Simulation summary

With r2SCAN, we obtain for BrF2Na in P63/mmc, No. 194 a lowest optical phonon at the zone centre (negative if imaginary) of -42.86 cm⁻¹, a mean electronic relative permittivity of 2.362 and a long-wavelength refractive index (mean over directions) of 1.537.
Calculations on CaO6Sc2Sn in R3, No. 146 with r2SCAN yield a volume of 12 Å³ per atom.
With r²SCAN+rVV10, we obtain for Pt5Ru in Cmmm, No. 65 an energy of formation of 0.0 eV per atom.
With r²SCAN+D3(BJ)-ATM, we obtain for Hg2Mg3O6Zn in Pm, No. 6 a volume of 12 Å³ per atom.
Calculations on CaMg2S2Se in Immm, No. 71 with LDA (remark: doubtful) yield a mean electron mass of 0.20 electron masses.
Calculations on Ga2GeN4Zn in I-42m, No. 121 with PET-MAD-S 1.6+D3(BJ) (machine-learned potential) yield a volume of 11 Å³ per atom.
With rev-vdW-DF2, we obtain for RbKBaSnI6 in R3 an energy of formation of -1.5 eV per atom.
With PBEsol, we obtain for ordered Hg0.8Cd0.2Te in I-4m2, No. 119 a lowest optical phonon at the zone centre (negative if imaginary) of 19.58 cm⁻¹.